Crystal & Space group & Method & Bulk modulus B0 [GPa] \\
\hline
LaRuGa3 & Pm-3m & r²SCAN+rVV10 & 111 \\
monoclinic Ta3Te4S2 & C2/m, #12 & r²SCAN+D4 & 31 \\
LaPt2Si2 & P4/nmm & r2SCAN & 152 \\
cubic CaAcHg2 & Fm-3m, #225 & r2SCAN & 47 \\
rhombohedral Li2HfWO6 & R3, #146 & r2SCAN & 127 \\
monoclinic NdCoB5O10 & P2_1/c, #14 & r²SCAN+U & 164 \\
tetragonal Rh2HfIn & I4/mmm, #139 & r2SCAN & 191 \\
orthorhombic Th3GeTe2 & Fddd, #70 & r²SCAN+rVV10 & 83 \\
orthorhombic CaIrZn2 & Pnma, #62 & r2SCAN & 69 \\
orthorhombic YCd3 & Cmcm, #63 & PBEsol & 67 \\
tetragonal Er2GeS & I4_1/amd, #141 & r2SCAN & 83 \\
orthorhombic Cs2MgTe2 & Ibam, #72 & r2SCAN & 15 \\
orthorhombic Er2Al & Pnma, #62 & r2SCAN & 61 \\
cubic Na3Ir4Ge4 & I-43m, #217 & r2SCAN & 118 \\
hexagonal Cu5Al & P-62m, #189 & r2SCAN & 155 \\
monoclinic Fe8Co2Ge & C2/m, #12 & r2SCAN & 169 \\